First-principles data

At the HSE06 level, V2TaC [Cmcm, #63] shows a Debye temperature from elastic constants of 597.4 K.
At the WC level, Al2CuW [I4/mmm, #139] shows a density of states within about 0.2 eV of the Fermi energy of 0.975 states/eV per atom and a ⟨vF⟩ of 2.279 10⁵ m/s.